First-principles data

Al(C2H5)3I on Al-terminated θ-CuAl2(001) / r2SCAN+rVV10//rev-vdW-DF2 (remark: the same calculation in rev-vdW-DF2 missed its lab check) / formation energy referenced to solid Al and gas-phase CH4, HI and H2: 1.97 eV
gaseous SiMe3(NH2), name: aminotrimethylsilane / binary-encounter-Bethe (BEB) theory on Hartree-Fock orbitals with an ωB97M-V threshold (remark: not checked against measurements) / total electron ionization cross section at 10 eV: 0.103 Å² / total electron ionization cross section at 12 eV: 0.432 Å² / total electron ionization cross section at 15 eV: 1.57 Å² / total electron ionization cross section at 20 eV: 4.94 Å² / total electron ionization cross section at 30 eV: 9.77 Å² / total electron ionization cross section at 50 eV: 13.7 Å²